cubic boron arsenide, Si(i) defect, q = +2, no scattering by free electrons or holes
functional: PBEsol (partly with r2SCAN force constants) + T-matrix and Boltzmann transport
remark: the same calculation in r2SCAN missed its lab check on dopants that give free carriers; from a small supercell, whose images affect the defect strongly
lattice thermal conductivity (LTC) with 1 × 10^17 defects/cm^3 at room temperature: 1210 W/m·K
κ_lat(300 K) at a defect concentration of 1×10¹⁸ cm⁻³: 957 W/m·K
κL at room temperature with 1 × 10¹⁹ defects/cm³: 395 W/m·K
κL at room temperature with 1 × 10²⁰ defects/cm³: 134 W/m·K
lattice thermal conductivity at room temperature for a defect concentration of 1 × 10²¹ cm⁻³: 63.0 W/m·K

reaction Ti(CH3)Cl3(g) + 21/4 SiH3Cl(g) → TiSi2(s) + SiCl3CH3(g) + 3/4 SiHCl3(g) + 3/2 SiCl2(g) + 15/2 H2(g)
functional: ωB97M-V with measured sublimation enthalpies and rev-vdW-DF2's formation energy of the solid
remark: this method missed its lab check
reaction enthalpy at 298 K: -0.45 eV

AlN(10-10), with one NH2 on each top Al and one H on each top N, reaction N-AlCl2* + N2H4 → N-AlCl(NHNH2)* + HCl (co-reactant's ligand exchange; following N-H* + AlCl3 → N-AlCl2* + HCl; the grafted Al is bonded to one N and two NH2 of the surface), 0.93 nm² cell
functional: transition-state theory on r2SCAN+rVV10
remark: this method missed its lab check on barriers; a higher saddle may lie on the way; the products lie above the transition state
log k (base 10, s⁻¹) referenced to the adsorbed state, T = 300 °C: 3.8
log k (base 10, s⁻¹) referenced to the adsorbed state, T = 400 °C: 4.9

Ru on Ta's site in amorphous Ta40W35Si25, mean over sites
functional: RPBE on r2SCAN geometries
remark: not checked against measurements; a learned potential made the glass; only 2 sites gave a value; sites were chosen for an easy hop of the host's atom
binding energy to a neighboring Ta vacancy (positive = attractive): -0.12 eV
vacancy-mediated migration barrier into an adjacent Ta vacancy: 1.03 eV
excess activation energy of vacancy-mediated hopping over Ta's own (hop barrier difference less vacancy binding): 0.32 eV